When a (100) surface slab of CaK$_{2}$Br$_{4}$ (about 12 Å thick (on the ordered crystal's own axes)) is calculated with DFT-LDA, the theoretical lowest direct bandgap is 4.115 eV.